Computed values

Q: What does r2SCAN+rVV10//rev-vdW-DF2 give for SiH2N(CH3)2* → SiHN(CH3)2* + H* on the Si-terminated tetragonal MoSi2(112) surface (remark: not checked against measurements; the surface itself rearranges)?
A: The ΔE_r (each adsorbed species calculated separately) is -0.17 eV.

Task: estimate the DD-PBE0 on HSE06 geometries result for the Cu_{Ga} defect in gallium nitride (charge -1, spin 1/2, about Cs symmetry, nucleus: Ga with 4 N at 1.92 to 1.97 Å, 3.14 Å from the atom with the most spin) (remark: the isotropic part lacks core polarization).
Answer: A_iso(⁶⁹Ga) -21.4 MHz and ⁶⁹Ga anisotropic hyperfine parameter b (A∥ = a + 2b) 0.90 MHz

Task: estimate the RPBE//rev-vdW-DF2 result for CH3C(CH3)N(ads) → CH3C(CH2)N(ads) + H(ads) on the Mo(111) surface (remark: not checked against measurements).
Answer: ΔE_r (each adsorbed species calculated separately) -0.38 eV

Q: What does LAK give for ScPtZn in Cmcm (r2SCAN structure, axes a < c < b)?
A: The G/A (ballistic) across (111) is 0.610 ×10¹⁵ S/m².

Q: What does ωB97M-V//PBE0-D3(BJ) give for the gas-phase reaction InH2(iPr) → InH3 + propene (remark: not checked against measurements)?
A: The enthalpy of activation at 298 K (one step) is 144.7 kJ/mol, the single-step barrier height in Gibbs free energy at 298 K and 1 bar is 149 kJ/mol, the single-step barrier height in Gibbs free energy at 500 K and 1 bar is 150 kJ/mol and the single-step barrier height in Gibbs free energy at 700 K and 1 bar is 152 kJ/mol.

Q: What does HSE give for the (Al_{Si} + Ga_{Si}) complex in silicon (charge -1, spin 1/2, about C3v symmetry, nucleus: Si with 4 Si at 2.35 to 2.36 Å, 5.83 Å from the atom with the most spin, mean of 3 alike) (remark: the isotropic part lacks core polarization)?
A: The ²⁹Si isotropic hyperfine coupling constant is -9.23 MHz and the ²⁹Si anisotropic hyperfine parameter b (with A∥ = a + 2b) is -1.74 MHz.

Task: estimate the r²SCAN result for C on Si's site next to Hf on Si's site in β-Si3N4 in P63/m (charge -3, C1 symmetry, local vibrational mode: the highest of 2 found about its light atoms, mainly a stretch of N-C) (remark: the defect has a further local mode, which wasn't calculated).
Answer: harmonic isotope shift ν(¹³C) − ν(¹²C) for substitution of the defect C atom -28.7 cm-1 and harmonic ¹⁴N → ¹⁵N isotope shift for an N atom 1.38 Å from the defect C atom -12.3 cm-1

Task: estimate the B3LYP-D4/C-PCM with no outer waters result for the Ta(O2)2(OH)3²⁻ ion in water solution (distorted pentagonal bipyramidal, singlet, ligand bound by 4 O; ligand, in any protonation state: peroxide).
Answer: shortest Ta–O_lig distance 2.001 Å, longest bond length from Ta to the ligand's O 2.050 Å, length of the shortest Ta–OH bond 2.006 Å and longest Ta–OH bond length 2.060 Å

Q: What does PBE0-D3(BJ)/SMD//B3LYP-D4 give for the HF + SiCl(OH)2(NHSiH3) reaction yielding SiH3(NH2) + SiFCl(OH)2 in water (1 M undissociated species in pure water, implicit solvent only) (remark: checked against only a few measurements; the continuum hydrates HF too weakly)?
A: The free-energy change ΔG from reactants to products at 25 °C is -57.0 kJ/mol.

Q: What does RPBE on r2SCAN geometries give for the neutral v_{Ti} defect in titanium diboride in P6/mmm, No. 191 (rich conditions defined by equilibrium with the elemental solids or by vacancy formation energies falling to zero, other intermetallic or compound phases disregarded) (remark: not checked against measurements; may not be converged with the cell's size)?
A: The E_f (Ti-rich) is 4.92 eV and the E_f (B-rich) is 1.81 eV.

Q: What does rev-vdW-DF2 with HSE06 band edges give for Ti on Mg's site in MgO in Fm-3m (with the pure elements as reservoirs) (remark: not checked against measurements)?
A: The midgap formation energy is 0.06 eV and the stable charge state q at midgap E_F is 2 e.

Task: estimate the r2SCAN+rVV10 result for the reaction O-H* + HfCl4 → O-HfCl3* + HCl on (0001) face of 4H-SiC with a single OH on every outermost silicon (simulation cell cross-section 0.98 nm²) (remark: not checked against measurements; on the hexagonally stacked one of this polytype's two terraces).
Answer: ΔE, separated reactants → adsorbed products -1.43 eV, ΔE_rxn (separated reactants → separated products) -1.04 eV and ΔE_des (gaseous product) 0.39 eV